DFT results

Na2LiRhH6 (space group P-3m1, No. 164) ((0001) plane strained biaxially by +1.6%) was studied in PBEsol (remark: without LO-TO splitting), where its ω_max(Γ) equals 1890 cm⁻¹.